Simulation summary

DFT-r2SCAN run on Sc5NSe4 in I4/m, tetragonal finished: elastic constant (C16) = 2.3 GPa
DFT-r2SCAN run on HfCoIrAl in F-43m, cubic finished: elastic constant (C11) = 291 GPa, elastic constant (C12) = 152 GPa, elastic constant (C44) = 115 GPa